Computed values

At the HSE06 ΔSCF on r²SCAN geometries level, an O atom (neighbours In at 2.12 Å (which has 6 O), In at 2.16 Å (5 O), In at 2.20 Å (7 O), In at 2.27 Å (6 O)) in amorphous ternary oxide containing indium and gallium in a mole ratio of 2 to 1 (quenched structure 2, no defects) (remark: not checked against measurements; a learned potential made the glass) shows an E_B(O 1s) − ⟨E_B(O 1s, defect-free film)⟩ of -0.69 eV. According to HSE06 ΔSCF on r²SCAN+rVV10 geometries, an O atom (bonded to H and C, and to Al of the surface) of intact adsorbed iPrOH on pristine α-Al2O3(0001) (θ = 0.73 nm⁻²) (remark: not checked against measurements) has a core-level O 1s binding-energy shift (relative to O bonded to H and C in gaseous iPrOH) of 1.29 eV. According to r²SCAN ΔSCF, an O atom (neighbours Ga at 1.88 Å (which has 5 O), Zn at 1.93 Å (5 O), In at 2.13 Å (6 O)) in amorphous InGaZnO4 (defect-free, quenched sample 7) (remark: not checked against measurements; a learned potential made the glass) has an E_B(O 1s) − ⟨E_B(O 1s, defect-free film)⟩ of -0.95 eV. According to r²SCAN ΔSCF on HSE06 geometries, an O atom (bonded to 1 H at 1.00 Å and 3 Hf at 2.14 to 2.34 Å; bonded to the added H; 4.2 Å into the amorphous HfO2 from the interface) at interstitial H (charge +1; 4.7 Å into the amorphous HfO2 from the interface) in a stack of bilayer of a-HfO2 on top of a-Al2O3 (remark: atoms' shifts narrowly missed their lab check; one small model of the interface) has a core-level shift (CLS) of O 1s from its mean binding energy inside the pristine (defect-free) amorphous HfO2 of 1.44 eV. At the HSE06 ΔSCF on r²SCAN+rVV10 geometries level, an O atom (in CH2O; bonded to C, and to Si of the surface) of reacted HCHO (turned into CH3O2 (with OH from the slab, on Si)) on α-cristobalite SiO2(101) with 4.9 Q³ silanols/nm² (θ = 0.61 nm⁻²) (remark: not checked against measurements; other products may be lower) shows an O 1s BE shift (reference: O attached to C in HCHO vapor) of -1.33 eV. According to LAK ΔSCF on r²SCAN geometries, an O atom (neighbours Zn at 2.03 Å (which has 5 O), In at 2.09 Å (3 O), In at 2.11 Å (5 O), Zn at 2.14 Å (4 O); 2.93 Å from the defect) at an O vacancy (charge 0; the missing O was bonded to 3 In and 1 Zn; nearest metals In at 1.2 Å, Zn at 2.1 Å, In at 2.3 Å, In at 3.1 Å and In at 3.2 Å) in amorphous ternary oxide containing indium and zinc in a mole ratio of 1 to 2 (remark: not checked against measurements; a learned potential made the glass; the structure isn't a minimum in HSE06) has an E_B(O 1s) − ⟨E_B(O 1s, defect-free film)⟩ of -0.39 eV. According to HSE06 ΔSCF on r²SCAN geometries, an O atom (neighbours Ga at 1.82 Å (which has 4 O), Zn at 2.04 Å (5 O), In at 2.20 Å (6 O)) in amorphous In-Ga-Zn-O (In:Ga:Zn = 2:2:1) (quenched structure 1, no defects) (remark: not checked against measurements; a learned potential made the glass) has an E_B(O 1s) − ⟨E_B(O 1s, defect-free film)⟩ of 0.23 eV. At the r²SCAN ΔSCF level, an O atom (neighbours Ga at 1.84 Å (which has 4 O), Ga at 1.89 Å (4 O), In at 2.20 Å (5 O); 2.44 Å from the defect) at an O vacancy (charge +2; the missing O was bonded to 3 Ga; nearest metals Ga at 2.1 Å, Ga at 2.6 Å, Ga at 2.7 Å, Ga at 3.1 Å and Ga at 3.4 Å) in amorphous ternary oxide containing indium and gallium in a mole ratio of 1 to 5 (remark: not checked against measurements; a learned potential made the glass; includes a lasting rearrangement of the glass; without the cell's charged background, about 0.2 eV higher per unit of positive charge) shows an E_B(O 1s) − ⟨E_B(O 1s, defect-free film)⟩ of 0.35 eV. According to HSE06 ΔSCF, an O atom (bonded to 2 Si at 1.61 to 1.64 Å with an angle of 140°; 1.9 Å into the amorphous SiO2 from the interface) in a stack of bilayer of a-SiO2 on top of a-InGaZnO4 (remark: atoms' shifts narrowly missed their lab check; one small model of the interface; includes this model's interface dipole) has an O 1s core-level shift with respect to the mean binding energy in the a-InGaZnO4 interior of 1.41 eV. At the HSE06 ΔSCF on r²SCAN geometries level, an O atom (of a hydroxyl; neighbours In at 2.18 Å (which has 6 O), In at 2.19 Å (6 O), In at 2.27 Å (5 O); H at 0.984 Å; 0.98 Å from the defect) at interstitial H (charge +1; as a hydroxyl; nearest metals In at 2.3 Å, In at 2.5 Å, In at 2.6 Å, Ga at 2.6 Å and In at 3.2 Å) in amorphous In-Ga-Zn-O (In:Ga:Zn = 5:1:3) (remark: a learned potential made the glass; without the cell's charged background, about 0.2 eV higher per unit of positive charge) shows an E_B(O 1s) − ⟨E_B(O 1s, defect-free film)⟩ of 2.08 eV. At the LAK ΔSCF on r²SCAN geometries level, an O atom (bonded to 1 Al at 2.00 Å, 2 W at 2.12 to 2.33 Å and 1 Hf at 2.28 Å; bonded to the added Al; 1.8 Å into the monoclinic HfO2(010) from the electrode's outer plane) at Al on Hf's site (3.0 Å into the monoclinic HfO2(010) from the electrode's outer plane) in a stack of metal-insulator-metal stack (monoclinic HfO2(010), W(110) electrodes, O excess of 5.6 atoms/nm²) (remark: atoms' shifts narrowly missed their lab check; one small model of the interface; the shift's zero is unsure by a few tenths of an eV) shows a BE(O 1s) − mean BE(O 1s in defect-free monoclinic HfO2(010), 3–5.5 Å from the metal) of -0.58 eV. According to r²SCAN ΔSCF, an O atom (neighbours Ga at 1.92 Å (which has 4 O), Ga at 1.94 Å (4 O), Zn at 2.00 Å (4 O), In at 2.27 Å (5 O); 2.62 Å from the defect) at an O vacancy holding one H (charge +1; as H on metal; the missing O was bonded to 2 In, 1 Ga and 1 Zn; nearest metals Ga at 1.7 Å, In at 2.1 Å, In at 2.6 Å, Zn at 2.6 Å and Ga at 3.7 Å) in amorphous In-Ga-Zn-O (In:Ga:Zn = 1:3:2) (remark: not checked against measurements; a learned potential made the glass; without the cell's charged background, about 0.2 eV higher per unit of positive charge) has an E_B(O 1s) − ⟨E_B(O 1s, defect-free film)⟩ of 1.00 eV. At the HSE06 ΔSCF level, an O atom (bonded to 2 Si at 1.62 to 1.69 Å and 1 Hf at 2.40 Å; 2.5 Å from the defect's centre; 0.8 Å into the amorphous SiO2 from the interface) at an O vacancy with added F (charge +1; 0.1 Å into the amorphous HfO2 from the interface) in a stack of amorphous HfO2 on amorphous SiO2 (remark: atoms' shifts narrowly missed their lab check; one small model of the interface) shows a defect-induced shift in the O 1s binding energy of the same atom of 0.75 eV. At the LAK ΔSCF on r²SCAN geometries level, an O atom (bonded to 2 Hf at 1.99 to 2.12 Å and 1 Ru at 2.30 Å; 1.9 Å into the amorphous HfO2 from the electrode's outer plane) in a stack of amorphous HfO2 layer contacted on both sides by Ru(0001) (remark: atoms' shifts narrowly missed their lab check; one small model of the interface; the stack has a lower, rebuilt form; the shift's zero is unsure by a few tenths of an eV) shows an O 1s core-level shift with respect to the mean binding energy in a-HfO2 3–5.5 Å from the metal of 0.05 eV. According to LAK ΔSCF on r²SCAN geometries, an O atom (neighbours Zn at 1.95 Å (which has 4 O), Zn at 2.03 Å (4 O), Zn at 2.10 Å (4 O), In at 2.12 Å (4 O); 2.12 Å from the defect) at an O vacancy (charge +2; the missing O was bonded to 2 In and 2 Zn; nearest metals Zn at 2.0 Å, Zn at 2.4 Å, In at 2.4 Å, In at 2.7 Å and Zn at 3.0 Å) in amorphous In-Ga-Zn oxide (In:Ga:Zn = 5:1:6) (remark: not checked against measurements; a learned potential made the glass; without the cell's charged background, about 0.2 eV higher per unit of positive charge) has an E_B(O 1s) − ⟨E_B(O 1s, defect-free film)⟩ of 0.37 eV. According to r²SCAN ΔSCF, the Mg_Hf–H_i pair in ordered Hf0.5Zr0.5O2 (Pc, #7) (polar orthorhombic phase, Hf and Zr in alternate (001) planes, charge -1, atom: O with 2 Zr at 2.08 to 2.21 Å, 1 Hf at 2.16 Å and 1 Mg at 2.16 Å, 2.2 Å from the defect) (remark: such values missed their lab check) has a ΔE_B(O 1s) relative to the same site in the perfect lattice of -0.58 eV, an O 1s XPS chemical shift vs. the mean of all oxygen sites in the defect-free crystal of -0.35 eV, an O 1s BE shift due to initial-state effects, relative to the same lattice site in the pristine bulk of -0.62 eV and a final-state term of the O 1s CLS (referenced to the equivalent site in the defect-free bulk) of 0.04 eV. At the LAK ΔSCF on r²SCAN geometries level, the O atom (of those within 4 Å) whose 1s level changes most at an O vacancy holding one H (charge -1; with two electrons trapped on metals) in amorphous ternary oxide containing indium and gallium in a mole ratio of 3 to 1 (remark: not checked against measurements; a learned potential made the glass; without the cell's charged background, about 0.2 eV higher per unit of positive charge; most sites may ionize in a larger cell; some sites include a lasting rearrangement of the glass; most sites are probably less stable than at charge +1) shows a mean O 1s binding energy of 9 sites minus that of all O atoms in the defect-free film of -0.29 eV, a XPS binding-energy shift of O 1s from the oxygen average in the defect-free film (lowest value among 9 sites) of -0.90 eV, a XPS binding-energy shift of O 1s from the oxygen average in the defect-free film (highest value among 9 sites) of 0.51 eV, an O 1s core-level binding energy shift relative to the O average in the defect-free film, averaged over the 4 sites bonded to 2 In and 1 Ga of -0.09 eV and a ΔE_B(O 1s) relative to the O average in the defect-free film (mean of the 4 sites coordinated to 3 In) of -0.57 eV. At the PBEsol ΔSCF on HSE06 geometries level, an O atom (bonded to 4 La at 2.23 to 2.72 Å; 1.5 Å into the amorphous La2O3 from the interface) in a stack of bilayer of a-La2O3 on top of a-HfO2 (remark: atoms' shifts narrowly missed their lab check; one small model of the interface) shows an O 1s core-level shift with respect to the mean binding energy in the a-La2O3 interior of 0.07 eV, an initial-state O 1s core-level shift with respect to the average line position inside the a-La2O3 of 0.16 eV and a screening contribution to the O 1s binding energy shift relative to the average in the amorphous La2O3 interior of -0.09 eV. According to r²SCAN ΔSCF, an O atom (neighbours In at 2.06 Å (which has 5 O), In at 2.26 Å (6 O), In at 2.33 Å (6 O), In at 2.37 Å (6 O)) in amorphous form of In2O3 (quenched structure 3, no defects) (remark: not checked against measurements; a learned potential made the glass) has an E_B(O 1s) − ⟨E_B(O 1s, defect-free film)⟩ of -0.01 eV. According to r²SCAN ΔSCF, an O atom (of a hydroxyl; neighbours Ga at 1.92 Å (which has 5 O), In at 2.26 Å (6 O), In at 2.54 Å (6 O); H at 1.028 Å; 1.03 Å from the defect) at interstitial H (charge -1; as a hydroxyl; nearest metals Ga at 2.3 Å, Zn at 2.5 Å, Ga at 2.6 Å, In at 2.8 Å and In at 2.8 Å) in amorphous In-Ga-Zn-O (In:Ga:Zn = 3:2:1) (remark: a learned potential made the glass; metals trap two of the electrons, and in HSE06 such forms are almost never as stable as charge +1; includes a lasting rearrangement of the glass; without the cell's charged background, about 0.2 eV higher per unit of positive charge) has an E_B(O 1s) − ⟨E_B(O 1s, defect-free film)⟩ of 1.27 eV. According to RPBE ΔSCF on r²SCAN+rVV10 geometries, an O atom (bonded to N) of intact adsorbed NO on O-precovered Ru(0001) (0.25 ML, hcp sites, 2×2) (θ = 0.99 nm⁻²) (remark: not checked against measurements) has a ΔE_B(O 1s) relative to O bound to 2 H in H2O(g), with the adsorbate-free work function φ added to the Fermi-referenced E_B of -2.66 eV. According to PBEsol ΔSCF on r²SCAN+rVV10 geometries, an O atom (bonded to N, and to W of the surface) of intact adsorbed NO on bare W(110) slab (θ = 0.88 nm⁻²) (remark: not checked against measurements; at best metastable, as a reacted form is lower) has a ΔE_B(O 1s) relative to O bound to 2 H in H2O(g), with the adsorbate-free work function φ added to the Fermi-referenced E_B of -3.99 eV. At the r²SCAN ΔSCF level, a Rh_Hf center in m-HfO2 (charge -1, atom: O with 3 Hf at 2.06 to 2.11 Å, 2.8 Å from the defect) (remark: such values missed their lab check) shows a ΔE_B(O 1s) relative to the same site in the perfect lattice of -0.93 eV, an O 1s XPS chemical shift vs. the mean of all oxygen sites in the defect-free crystal of -0.69 eV, an O 1s BE shift due to initial-state effects, relative to the same lattice site in the pristine bulk of -0.92 eV and a final-state term of the O 1s CLS (referenced to the equivalent site in the defect-free bulk) of -0.01 eV. According to PBEsol ΔSCF on HSE06 geometries, an O atom (bonded to 3 Si at 1.75 to 1.92 Å; 2.6 Å from the defect's centre; 1.6 Å into the Si from the interface) at interstitial H (charge +1; 0.4 Å into the amorphous SiO2 from the interface) in a stack of SiO2 on Si(001) under 1.5% biaxial tension (remark: atoms' shifts narrowly missed their lab check; one small model of the interface; includes a wider rearrangement of the stack; a final state kept from drawing electrons into an empty level) has a defect-induced shift in the O 1s binding energy of the same atom of 1.83 eV, an initial-state O 1s binding energy shift relative to the same atom in the defect-free structure of 2.39 eV and a contribution of final-state screening to the oxygen 1s XPS shift compared with the same atom without the defect of -0.56 eV.